First-principles data

Task: estimate the MACE-MPA-0 (machine-learned potential) result for TiGeO4 in P21/c.
Answer: volume 10.2 Å³ per atom

Q: What does HSE06 give for YNiAl4Ge2 in R-3m?
A: The energy of formation is -0.57 eV per atom.

Q: What does LDA give for Pt4PdNi5 in P4/mmm?
A: The density of states within about 0.2 eV of the Fermi level is 1.695 states/eV per atom, the spin polarisation near the Fermi level is -34.44 %, the shear modulus (Hill average) is 99.44 GPa, the Young's modulus (Hill average) is 263.8 GPa, the elastic constant C11 is 420.0 GPa and the elastic constant C12 is 173.6 GPa.

Q: What does PBE0 give for PbCd2SeTe2 in P3m1?
A: The computed band gap is 2.00 eV.

Q: What does r2SCAN-L give for B2 cobalt monosilicide (-4.5% biaxial strain in the (001) plane)?
A: The net moment is 0.25 μB per atom.

Q: What does HISS give for UCo2P2 in P4/nmm?
A: The density of states within about 0.2 eV of the Fermi level is 0.210 states/eV per atom, the spin polarisation near the Fermi level is 13.99 % and the largest spin moment on one atom is 1.855 μB.

Task: estimate the PBEsol result for UBi2O6 in P-3m1.
Answer: static permittivity 44.1

Q: What does r²SCAN give for Ca4H6BrCl in C2/m (+3% uniaxial strain along [010], other dimensions held)?
A: The computed smallest direct gap is 2.367 eV.

Q: What does r²SCAN give for RuPtP in F-43m (+1% biaxial strain in the (110) plane)?
A: The density is 12.43 g/cm³, the mean distance to the nearest neighbour is 2.405 Å, the shortest distance from Pt to its first shell of neighbours is 2.410 Å, the longest distance from Pt to its first shell of neighbours is 2.433 Å and the strain normal to the (110) plane is -1.042 %.

Q: What does MS-PBEl give for Sc3RuIr2In3 in P-62m (remark: doubtful)?
A: The density of states within about 0.2 eV of the Fermi level is 0.806 states/eV per atom.

Q: What does PBEsol give for RbCrS2O8 in P-3 (+3.6% shear strain between [0001] and [1-100]) (remark: doubtful)?
A: The hole mass (harmonic mean over directions) is 7.587 m_e.

Task: estimate the PBEsol result for FrMnAs in P4/nmm.
Answer: shear modulus (Hill average) 6.75 GPa, Young's modulus (Hill average) 15.16 GPa, largest spin moment on one atom 3.443 μB, Poisson's ratio (Hill average) 0.123, longitudinal speed of sound in a polycrystal 1.561 km/s and transverse speed of sound in a polycrystal 1.023 km/s

Q: What does HSE06 give for ZnSn3O4 in P4mm?
A: The computed band gap is 0.99 eV.

Q: What does LDA give for GaB3N2As2 in P-6m2 (on the lattice of AlB3N2As2)?
A: The computed band gap is 0.00 eV.

Task: estimate the MGGAC result for C51H33Cl3O4S4 in P1.
Answer: hole mass (harmonic mean over directions) 4.305 m_e

Q: What does HSE06+D3(BJ) give for C5H10CdN4O4S2 in P212121 (at 2 GPa)?
A: The computed smallest direct gap is 5.335 eV.